Computed values

Formula	Symmetry	Functional	Remark	Mixing energy relative to Zr5Mo and Zr5W in the C2/m structure [meV/atom]
ordered Zr5Mo0.5W0.5	P-1	SG4	doubtful: it includes the strain energy of another functional's geometry	0.238